DFT results

CaRh2Al2 in P4/mbm, No. 127, (100) slab, 7.4 Å thick film by GGA-PBEsol → work function φ 4.46 eV
SrLaCo in Cmcm, No. 63, (001) slab, 3.9 Å thick film by r²SCAN → work function φ 2.33 eV
ordered SrAg2Sn0.5Ge1.5 in C222, No. 21, lithium-for-silver substitution (site 1 of 3), 1/12 substitution by r²SCAN → lattice parameter a 6.252 angstrom, lattice parameter b 6.273 angstrom, unit cell dimension c 11.48 angstrom, ⟨d⟩ from the doped site to its 4 NNs 2.669 angstrom, relative change in volume per atom -0.200 %
NaCuZr2F11 in P-1, No. 2, neutral fluorine vacancy (site 1 of 6), relative to the pure elements, supercell of 30 atoms by GGA-PBEsol → defect formation energy 3.24 eV
TaIrSi in Pnma, Sc substituting for Ta, 1 in 8 by HSE12s → DOS near EF (about ±0.4 eV) 0.258 states/eV per atom
rubidium nickel tribromide in P6_3/mmc, No. 194 by WC (remark: not the ground state) → magnetization M 0.40 μ_B/atom
Sc2Pd5Au5 in C2/m, No. 12, neutral palladium vacancy (next to 5 Au, 4 Pd and 3 Sc), supercell of 36 atoms by r²SCAN → average outward relaxation of the first-neighbor shell around the defect -0.035 angstrom, largest host-atom relaxation distance 0.105 angstrom
NdScO4 in Cm, No. 8 by r²SCAN → maximum site-projected spin moment 2.873 Bohr magnetons, ScO2–NdO2 mixing energy (C2/m endmembers as reference) 73.25 meV/atom
Au3Al2 in R-3m, No. 166, neutral aluminum antisite on the gold site (12-fold site), supercell of 35 atoms by SOGGA → DOS near EF (about ±0.4 eV) 0.345 states/eV per atom
MgNbPt2 in P4/mmm, No. 123, (110) slab, 4.0 Å thick film by HSE → work function φ 4.33 eV
SrIr2As2 in I4/mmm, No. 139, (100) slab, 6.1 Å thick film by TM (remark: doubtful: it includes the strain energy of another functional's geometry) → surface energy per unit area 1.35 J m⁻²
Sn7Si5 in Pm, No. 6, manganese-for-silicon substitution (site 4 of 5), 1/10 substitution by r²SCAN → lattice parameter a 7.483 angstrom, lattice parameter b 4.304 angstrom, unit cell dimension c 10.62 angstrom, ⟨d⟩ from the doped site to its 4 NNs 2.612 angstrom, relative change in volume per atom 0.664 %
CoPdAu2In in P3m1, No. 156, silver-for-indium substitution, 1/6 substitution by HSE (remark: doubtful) → substitution energy 1.11 eV
MgScZn3 in P2_1/m, No. 11 by DFT-LDA → DOS near EF (about ±0.4 eV) 0.520 states/eV per atom
CdAlSbSe in R3m, (11-20) surface, 10.8 Å film by HSE → average nearest-neighbor distance 2.528 angstrom, slab thickness between the outermost nuclei 9.307 angstrom, shortest interatomic distance 2.356 angstrom
SnSiBi2Te6 in P31m by vdW-DF-C09 → heat of formation -0.16 eV/atom